DFT results

Formula & Space group & System & Theory & Remark & E$_{vac}$ − E$_F$ [eV] \\
\hline
YRh$_4$Ge$_2$(001) surface & P4$_2$/mnm & film thickness 3.8 Å & PBEsol & - & 4.52 \\
PtPdTe$_2$Se$_2$(010) surface & P2$_1$/c & film thickness 13.0 Å & PBEsol & - & 4.81 \\
NiCu$_2$(0001) surface & P$\bar{3}$m1 & film thickness 12.2 Å & PBEsol & doubtful & 5.05 \\
Mo$_2$S$_2$SeTe & - & Sb replacing S (Sb$_\text{S}$) (site 1 of 2) in a sheet, 1/12 substitution & PBEsol & doubtful & 4.91 \\
IrPd$_2$Sn$_4$ & - & (10$\bar{1}$1)-oriented film, thickness t ≈ 11 Å (ordered-cell indices), Ga substitution at the outermost Sn sites & PBEsol & - & 4.44 \\
Au$_3$Ga$_2$Al & - & (001)-oriented film, ~10 Å thick ({001} of the parent tetragonal lattice), outermost Au replaced by Cu & HSE06 & - & 3.91 \\
Sc$_2$In$_2$GaN$_5$(100) surface & C2/m & film thickness 13.8 Å & r2SCAN & - & 5.28 \\
Ti$_3$Cu$_2$O(001) surface & P4$_1$32 & film thickness 5.0 Å & r2SCAN+rVV10 & - & 3.93 \\
In$_2$ZrTe$_3$(010) surface & C2/m & film thickness 19.2 Å & LDA & - & 4.34 \\
RuIn$_3$(100) surface & P4$_2$/mnm & film thickness 7.0 Å & vdW-DF3-opt2 & doubtful & 4.22 \\
HfPd$_2$Cu(100) surface & Pmmn & film thickness 6.8 Å & r2SCAN & - & 4.28 \\
Cu$_2$Al$_3$(11$\bar{2}$0) surface & P$\bar{3}$m1 & film thickness 6.1 Å & PBEsol & - & 4.62 \\